gaseous ZnCl(Me-amd), name: chloro(N,N'-dimethylacetamidinato)zinc by binary-encounter-Bethe (BEB) theory on Hartree-Fock orbitals with an ωB97M-V threshold (remark: not checked against measurements) => maximum total electron ionization cross section σ_max 19.3 Å², electron kinetic energy at the ionisation cross-section peak (E_peak) 80 eV
monoclinic Ga2O3, silver on the gallium site (Ag_Ga), 6-coordinate Ga site, mean Ga–O bond length 2.00 Å, spin-only moments 1 μB (charge -1) and 0 μB (charge -2) by DFT-r2SCAN => generalised configuration coordinate offset ΔQ between the -1 and -2 charge states 4.00 amu^½ Å, ΔR_max between charge states -1 and -2 0.33 angstrom
single gas-phase pair of neutral Mn and Br atoms, collision: head-on, energy: CM frame, electronic state: lowest found by scalar-relativistic LDA (remark: not checked against measurements) => minimum internuclear distance at a collision energy of 1000 eV 0.559 angstrom, minimum internuclear distance at a collision energy of 3000 eV 0.3894 angstrom
alpha-quartz SiO2, interstitial gallium (Ga_i) diffusion, path: the lowest for long-range travel along one line, charge +1 by DFT-PBEsol (remark: not checked against measurements) => migration barrier 0.05 eV, migration volume (positive if pressure raises the barrier) 0.8 Å³, rate of change of the diffusion barrier with equibiaxial tensile strain in the (001) plane -6 meV/%, min. dE_m/dε over orientations (uniaxial stress ∥ [100], tensile ε > 0) -44 meV/%, maximum strain derivative of the migration barrier over orientations, uniaxial stress along [100] (tensile strain positive) 26 meV/%